Simulation summary

r²SCAN+rVV10 run on strontium palladium antimonide (SrPdSb2) (No. 63), (131) facet, terminated by Pd over Sb finished: vacuum work function = 4.03 eV
r²SCAN+rVV10 run on chromium tin selenide (CrSn3Se6) (No. 146), (01-12) facet, terminated by a half layer of Se over Se and Se finished: vacuum work function = 5.21 eV
r2SCAN run on Pd3In7 (Im-3m), (100) surface, ending in Pd over Pd4In4 finished: vacuum work function = 4.21 eV
r²SCAN+rVV10 run on lead ytterbium sulfide (PbYb2S4) (No. 62), (001) facet, terminated by S over S and Pb finished: vacuum work function = 5.03 eV
r2SCAN run on B20 FeGe (P213), (110) surface, ending in Ge over Ge and Fe finished: vacuum work function = 4.87 eV
r2SCAN run on intermetallic TaPtAl (No. 216), (110) facet, terminated by TaPtAl over TaPtAl finished: vacuum work function = 4.38 eV
r2SCAN run on cobalt aluminum silicide (CoAlSi) (No. 11), (100) facet, terminated by Si over Al finished: vacuum work function = 4.55 eV
r2SCAN run on tantalum niobium carbide (Ta2NbC3) (No. 71), (103) facet, terminated by Ta2NbC3 over Ta2NbC3 finished: vacuum work function = 3.59 eV
r2SCAN run on LaTiNbIr2 (I-4m2), (001) surface, ending in Ir over TiNb finished: vacuum work function = 4.11 eV
r2SCAN run on Bi2Ir2O7 (Fd-3m), (110) surface, ending in half a plane of BiIr over 2 O finished: vacuum work function = 4.86 eV
r2SCAN run on SrIrP (P213), (100) surface, ending in P over Sr finished: vacuum work function = 3.34 eV
r2SCAN run on Sr2Cr3As2O2 (I4/mmm), (114) surface, ending in Cr over SrAs finished: vacuum work function = 3.76 eV
r²SCAN+rVV10 run on As1 Cu1 In2 Se2 (No. 119), (101) facet, terminated by As over In finished: vacuum work function = 5.16 eV
r2SCAN run on intermetallic YPt2In (No. 194), (10-10) facet, terminated by 2 In over YPt2 finished: vacuum work function = 3.98 eV
r2SCAN run on antifluorite dirhodium phosphide, (100) facet, terminated by a half layer of P over 2 Rh finished: vacuum work function = 4.94 eV
r2SCAN run on intermetallic Ca3Pt7Al2 (No. 166), (0001) facet, terminated by Ca over 3 Pt finished: vacuum work function = 2.31 eV
r2SCAN run on thulium rhenium oxide (Tm6ReO12) (No. 148), (0001) facet, terminated by 3 O over 3 O and 3 Tm finished: vacuum work function = 3.94 eV
r2SCAN run on α-IrSn4, (10-11) facet, terminated by 3 Sn (out of 4 Sn) over Sn finished: vacuum work function = 4.23 eV
r2SCAN run on intermetallic Er2Mg2Ru (No. 139), (001) facet, terminated by Mg over Mg finished: vacuum work function = 3.40 eV
r2SCAN run on intermetallic SrGa4 (No. 139), (101) facet, terminated by Ga over Ga and Ga finished: vacuum work function = 4.48 eV
r2SCAN run on ordered TiGe0.5Si0.5 (No. 11), (012) facet, terminated by TiGeSi over Ti finished: vacuum work function = 4.39 eV
r2SCAN run on CdPd3O4 (Pm-3n), (110) surface, ending in PdO2 over Pd finished: vacuum work function = 5.94 eV
r2SCAN run on strontium palladium germanide (SrPdGe3) (No. 107), (001) facet, terminated by Sr over Ge finished: vacuum work function = 2.30 eV
r2SCAN run on Sc3Si5 (Fdd2), (010) surface, ending in half a plane of ScSi over Si finished: vacuum work function = 4.04 eV
r2SCAN run on P1 S1 Sc4 Se2 (No. 10), (10-1) facet, terminated by Sc2PSe over Sc finished: vacuum work function = 3.26 eV
r2SCAN run on C40 chromium disilicide, (10-10) facet, terminated by 2 Si over Si finished: vacuum work function = 4.60 eV [expt.: CrSi2 (C40, P6222): work function 3.9 eV]
r2SCAN run on intermetallic K2SrIn7 (No. 63), (001) facet, terminated by K over In finished: vacuum work function = 2.61 eV
r2SCAN run on Chevrel-phase BaMo6S8, (10-11) facet, terminated by a half layer of Ba over S finished: vacuum work function = 3.64 eV
r2SCAN run on intermetallic TaMnFeAl (No. 216), (100) facet, terminated by TaAl over MnFe finished: vacuum work function = 3.97 eV
r2SCAN run on SrMg2Ag (Cmcm), (100) surface, ending in SrMg2Ag over SrMg2Ag finished: vacuum work function = 3.14 eV
r2SCAN run on intermetallic VAu5 (No. 65), (110) facet, terminated by Au over Au and Au finished: vacuum work function = 4.73 eV
r2SCAN run on intermetallic Cu2HfIn (No. 225), (111) facet, terminated by In over Cu finished: vacuum work function = 4.40 eV